DFT results

Formula, Symmetry, System, Method, Remark, Result
C54 TiSi2, Fddd, -1% biaxial strain in the (001) plane, MACE-MPA-0 (machine-learned potential), -, strain energy Es 2.380 meV/atom; average of the two in-plane principal stresses (tension taken as positive) -2.790 GPa
cristobalite-type BPO4, I-4, +1% biaxial strain in the (001) plane, PET-OMat-S (machine-learned potential), -, strain energy Es 0.619 meV/atom; average of the two in-plane principal stresses (tension taken as positive) 0.894 GPa
zinc-blende GaAs, F-43m, +3% biaxial strain in the (111) plane, GFN1-xTB (tight binding), -, strain energy Es 14.63 meV/atom; average of the two in-plane principal stresses (tension taken as positive) 3.119 GPa
SiC, P-6m2, -1% biaxial strain in the (0001) plane, GFN1-xTB (tight binding), doubtful: it relaxed to a cell whose proportions differ from the given one's by over 8%, strain energy Es 6.409 meV/atom; average of the two in-plane principal stresses (tension taken as positive) -6.579 GPa
AlB2-type VB2, -, +1.5% uniaxial strain along [11-20], PET-OMAD-S (machine-learned potential), -, "strain energy Es 3.244 meV/atom; uniaxial stress (+ tensile, − compressive) 8.732 GPa"
rhombohedral KNbO3, R3m, -0.5% uniaxial strain along [0001], DFT (PBEsol), -, "strain energy Es 0.255 meV/atom; uniaxial stress (+ tensile, − compressive) -1.049 GPa"
theta-TaN, P-6m2, +3% uniaxial strain along [0001], PET-MAD-S 1.6 (machine-learned potential), -, "strain energy Es 19.28 meV/atom; uniaxial stress (+ tensile, − compressive) 18.63 GPa"
B1 LiF, -, +2% biaxial strain in the (111) plane, DFT (PBEsol), -, strain energy Es 2.456 meV/atom; average of the two in-plane principal stresses (tension taken as positive) 3.238 GPa